{"formula": "Cs2BaNp2O7", "sg": "I4/mmm", "xc": "DFT (r2SCAN)", "dNN(Np–O) [Å]": 1.95, "dNN(Ba–O) [Å]": 2.95, "dNN(Cs–O) [Å]": 3.13}
{"formula": "YScTe2", "sg": "R-3m", "xc": "r²SCAN+rVV10", "dNN(Sc–Te) [Å]": 2.94, "dNN(Y–Te) [Å]": 3.06}
{"formula": "Ba₂Rh₂Ir₃B₄", "sg": "Fmmm, no. 69", "xc": "DFT (r2SCAN)", "dNN(Ir–B) [Å]": 2.16, "dNN(Rh–B) [Å]": 2.20, "dNN(Ba–B) [Å]": 3.10}
{"formula": "C₁₄H₁₅N₅S", "sg": "P1̄, no. 2", "xc": "r²SCAN+rVV10", "dNN(C–H) [Å]": 1.08, "dNN(N–N) [Å]": 1.29, "dNN(C–N) [Å]": 1.31, "dNN(C–C) [Å]": 1.38, "dNN(C–S) [Å]": 1.73}
{"formula": "LaAg₂Sb₂", "sg": "Cmcm, no. 63", "xc": "r²SCAN+rVV10", "dNN(Ag–Ag) [Å]": 2.84, "dNN(Ag–Sb) [Å]": 2.85, "dNN(Sb–Sb) [Å]": 3.13, "dNN(La–Sb) [Å]": 3.29}
{"formula": "ScZr₂Co₉", "sg": "R3̄m, no. 166", "xc": "DFT (r2SCAN)", "dNN(Co–Co) [Å]": 2.38, "dNN(Zr–Co) [Å]": 2.77, "dNN(Sc–Co) [Å]": 2.79}
{"formula": "Fr₃PaTe₄", "sg": "Cmmm, no. 65", "xc": "r²SCAN+rVV10", "dNN(Pa–Te) [Å]": 2.91, "dNN(Fr–Te) [Å]": 3.71}
{"formula": "KPtIO₆", "sg": "P312, no. 149", "xc": "DFT (r2SCAN)", "dNN(I–O) [Å]": 1.91, "dNN(Pt–O) [Å]": 2.01, "dNN(K–O) [Å]": 2.72}
{"formula": "RbFeInF₆", "sg": "C2, no. 5", "xc": "r²SCAN+U", "dNN(Fe–F) [Å]": 2.07, "dNN(In–F) [Å]": 2.08, "dNN(Rb–F) [Å]": 2.82}
{"formula": "Ti₄Fe₃Co₂", "sg": "P3̄m1, no. 164", "xc": "DFT (r2SCAN)", "dNN(Fe–Co) [Å]": 2.51, "dNN(Ti–Co) [Å]": 2.55, "dNN(Ti–Fe) [Å]": 2.56}
{"formula": "Ba₆Bi₂NF", "sg": "Fm3̄m, no. 225", "xc": "r²SCAN+rVV10", "dNN(Ba–N) [Å]": 2.66, "dNN(Ba–F) [Å]": 2.81, "dNN(Ba–Bi) [Å]": 3.87}
{"formula": "TlPbGeCl₅", "sg": "C2/c, no. 15", "xc": "r²SCAN+rVV10", "dNN(Ge–Cl) [Å]": 2.36, "dNN(Pb–Cl) [Å]": 2.81, "dNN(Tl–Cl) [Å]": 3.03}
{"formula": "ZrCuGe", "sg": "P4/nmm, no. 129", "xc": "DFT (r2SCAN)", "dNN(Cu–Ge) [Å]": 2.49, "dNN(Zr–Ge) [Å]": 2.79}
{"formula": "KZr₂Se₆", "sg": "Immm, no. 71", "xc": "r²SCAN+rVV10", "dNN(Se–Se) [Å]": 2.65, "dNN(Zr–Se) [Å]": 2.73, "dNN(K–Se) [Å]": 3.36}
{"formula": "YTi₆Ge₄", "sg": "R3̄m, no. 166", "xc": "DFT (r2SCAN)", "dNN(Ti–Ge) [Å]": 2.70, "dNN(Y–Ge) [Å]": 2.77}
{"formula": "Cu₃Ga", "sg": "P6₃/mmc, no. 194", "xc": "DFT (r2SCAN)", "dNN(Cu–Cu) [Å]": 2.56, "dNN(Cu–Ga) [Å]": 2.58}